Computed values

compound & system & method & remark & result \\
\hline
amorphous Ga$_2$O$_3$ (a-Ga$_2$O$_3$) & O atom (bonded to 3 Ga; 1.58 Å from the defect) at interstitial H (charge -1; as a hydroxyl; nearest metals Ga at 2.6 Å, Ga at 2.6 Å, Ga at 2.8 Å, Ga at 2.8 Å and Ga at 2.9 Å) & HSE06 on r²SCAN geometries & such values missed their lab check; a learned potential made the glass; metals trap two of the electrons, and in HSE06 such forms are almost never as stable as charge +1 & ¹⁷O quadrupole coupling C_Q (eQV_zz/h) 3.52 MHz \\
amorphous In-Ga-Zn oxide (In:Ga:Zn = 3:1:2) & O atom (neighbours Zn at 1.99 Å (which has 5 O), In at 2.06 Å (5 O), In at 2.19 Å (6 O); 2.74 Å from the defect) at interstitial H (charge -1; as H on metal; nearest metals Ga at 1.6 Å, In at 2.2 Å, Zn at 3.2 Å, Zn at 3.3 Å and Zn at 3.3 Å) & DFT-r2SCAN & such values missed their lab check; a learned potential made the glass; usually not the lowest form at this charge & ¹⁷O quadrupole coupling C_Q (eQV_zz/h) 4.76 MHz; electric field gradient asymmetry parameter 0.39 \\